Calculated properties

compound & symmetry & case & theory & result & experimental value \\
\hline
Zr15WO9N16 & R3 & - & DFT (PBEsol) & formation enthalpy -2.15 eV atom⁻¹ & - \\
BeReLaB₃ & Cmmm & (0 1 0) face & r2SCAN meta-GGA & work function φ 2.27 eV & - \\
Bi₅La₃O₈I₄Cl₄ & Pmm2 & - & HSE06 hybrid DFT & calculated minimum vertical gap between the valence and conduction bands 2.78 eV & - \\
AlLaN₂ & I-42d & - & r2SCAN+D4 & K0 143 GPa & - \\
Pt₅Ta & Cmmm & nonmagnetic calculation & r2SCAN meta-GGA & D_calc 20.58 g/cc; cohesive energy 6.63 eV atom⁻¹; D(EF) 0.679 per eV per atom & - \\
Ir₃Y₃Si & C2/m & - & r2SCAN meta-GGA & shear elastic modulus 40 GPa; modulus of elasticity in tension 107 GPa & - \\
Pt6Si5 & P21/m & - & r2SCAN meta-GGA & D_calc 12.94 g/cc; ΔE vs. competing phases -2 meV per atom; cohesive energy 5.93 eV atom⁻¹; D(EF) 0.12 per eV per atom & density = 13.373 g/cm³ (X-ray) \\
Al₃Rb₃Cs₆H₄F₁₄ & Immm & - & an optimally tuned hybrid (PBE-based, with a spin-orbit correction) & calculated lowest direct band gap minus fundamental band gap from the optimally tuned hybrid 0.01 eV & - \\